DFT results

Within TASK on r2SCAN geometries, ZnO (P63mc) with Sb on 1.39% of the Zn sites (5.9×10²⁰ cm⁻³) (periodic array of neutral dopants, at the undoped r2SCAN lattice, site symmetry 3m, no spin-orbit coupling) (remark: not checked against measurements; another form is close in energy, and other methods may prefer it) is found to have a shift of the valence band edge on doping (aligned at the host's cores) of -0.008 eV, a spectral weight kept by the valence band edge of 96 %, a share of the valence band edge on Sb of 0.0 %, a shift of the conduction band edge on doping (aligned at the host's cores) of 0.200 eV, a spectral weight kept by the conduction band edge of 82 % and a share of the conduction band edge on Sb of 5.4 %. Within HSE06 on r2SCAN geometries, F-43m SiGe with [Tl_Si] = 1.5×10²¹ cm⁻³ (6.25% of Si sites) (non-SOC calculation, ordered alloy host at its undoped r2SCAN lattice constants, periodic neutral impurity array) (remark: not checked against measurements) is found to have a Fermi level below the valence band edge of 0.391 eV and a Fermi level below the conduction band edge of 1.230 eV. A C atom (in a molecule with no bond to the surface; bonded to H and 2 C; one of 5 alike) of intact adsorbed SiPh(OMe)3 on α-cristobalite SiO₂ (101) with silanol number αOH = 4.9 nm⁻² (single silanols) (adsorbed at a surface density of 0.61 × 10¹⁴ per cm²) was studied in HSE06 ΔSCF on r2SCAN+rVV10 geometries (remark: not checked against measurements), where its core-level C 1s binding-energy shift (relative to C bonded to H and 2 C in gaseous SiPh(OMe)3, 1.39 and 1.39 Å from its heavy neighbours) equals 0.78 eV. A Zn atom (bonded to 5 O at 2.00 to 2.20 Å) in InGaZnO₄ (amorphous) (defect-free, melt-quenched sample 3) was studied in r2SCAN with semicore states (remark: such values missed their lab check; a learned potential made the glass), where its quadrupole coupling C_Q of ⁶⁷Zn equals 10.6 MHz. Na(In) in zinc blende InP (1×10²⁰ cm⁻³ of defects in the -2 charge state, neglecting phonon-carrier scattering) was studied in HSE06 (partly with r2SCAN force constants) + T-matrix and Boltzmann transport (remark: the same calculation in r2SCAN missed its lab check on dopants that give free carriers; the defect's scattering is probably a little low), where its lattice thermal conductivity at 200 K equals 28.5 W/(m K), its lattice thermal conductivity at 400 K equals 17.2 W/(m K) and its lattice thermal conductivity at 600 K equals 12.5 W/(m K). Within transition-state theory on optB88-vdW//r2SCAN+rVV10, the reaction MoCl5 → MoCl4* + Cl* at a full inhibitor layer of aniline (bound by aniline → C6H6N* + ½ H2; 2.0 per nm²), less one molecule per cell, on pristine W(110) (cell footprint 1.48 nm², gas pressure set to 10 Pa) (remark: not checked against measurements; with estimated vibrations) is found to have a log10 of the rate constant of the reaction from the adsorbed state in s⁻¹ (400 °C) of 11.5. Within r2SCAN+rVV10, unsupported defect-free hexagonal BL SiO₂ carrying a single nitrogen atom (at its deepest site) (remark: a lower state that displaces an atom of the sheet isn't counted) is found to have a distance from the sheet's mid-plane of 0.05 Å, a Bader charge of N of -0.04 e, a magnetic moment in the PAW sphere of N of 2.05 μB, a shortest distance from the guest N to the sheet's O of 3.04 Å, a shortest distance from the guest N to the sheet's Si of 3.40 Å and a largest displacement of an atom of the sheet of 0.02 Å. the gas-phase reaction NbCl5 → NbCl4 + Cl was studied in r2SCAN+rVV10//PBE0-D3(BJ) (remark: not checked against measurements), where its reaction enthalpy at 298 K equals 308.2 kJ/mol.